Task: estimate the r2SCAN+U result for Mn5Ni3Mg4O16 in No. 10.
Answer: compression modulus 140 GPa

Task: estimate the r²SCAN result for HfZn2GeO6 in No. 14.
Answer: theoretical VBM–CBM gap 2.97 eV

Q: What does r2SCAN+rVV10 give for the (021) surface plane of TaBiCl8 in No. 15 (remark: perhaps lowered by a distortion)?
A: The E_surf is 0.13 J/m2.

Task: estimate the r²SCAN result for Ni3CoB2 in No. 42.
Answer: magnetic moment 0.00 μB/atom

Task: estimate the r2SCAN+rVV10 result for PNO5 in No. 4.
Answer: magnetic moment 0.00 μB/atom

Task: estimate the r²SCAN result for K3OsNb2O9 in P-3m1.
Answer: formation energy from the elements -2.34 eV/atom

Q: What does r2SCAN+rVV10 give for NiAs2S4 in No. 62?
A: The theoretical density is 3.88 g cm⁻³, the decomposition energy ΔEd (compound minus competing phases) is 41 meV atom⁻¹ and the atomisation energy per atom is 3.58 eV/atom.

Q: What does r2SCAN+U give for W2ZnO6 in No. 31?
A: The theoretical smallest valence-to-conduction band separation at the same k-point is 0.89 eV.

Q: What does r²SCAN give for ordered Sn0.25Si0.75 in No. 147?
A: The theoretical density is 3.58 g cm⁻³, the decomposition energy ΔEd (compound minus competing phases) is 104 meV atom⁻¹, the atomisation energy per atom is 4.21 eV/atom and the electronic DOS g(EF) is 0.09 per eV per atom.

Q: What does HSE06 give for Cu2NdO4 in No. 15 (remark: 4f levels left out)?
A: The theoretical VBM–CBM gap is 1.83 eV.

Q: What does r²SCAN give for SnCuTi2 in No. 139?
A: The magnetic moment is 0.00 μB/atom.

Task: estimate the r²SCAN result for HoNiPb5 in I4/mcm (remark: 4f moments left out).
Answer: magnetic moment 0.00 μB/atom

Q: What does r²SCAN give for GaNb3Ge in No. 26?
A: The energy released on H2 uptake is 0.71 eV per molecule and the gravimetric H2 uptake in the first step is 0.08 %.

Q: What does r2SCAN+U+rVV10 give for the (110) surface of Cu3VO4 in I-42m (remark: may be polar)?
A: The E_surf is 1.10 J/m2.

Q: What does r2SCAN+rVV10 give for MgBaAsF in No. 129?
A: The volume is 22.9 A^3/atom.

Task: estimate the r2SCAN+U result for Mo2Fe4O9 in No. 2.
Answer: theoretical density 5.74 g cm⁻³ and decomposition energy ΔEd (compound minus competing phases) 23 meV atom⁻¹